* WV2Re2Al (Pm, #6), (2+2) SL: DFT-LDA (remark: doubtful: it includes the strain energy of another functional's geometry) enthalpy of formation -0.02 eV per atom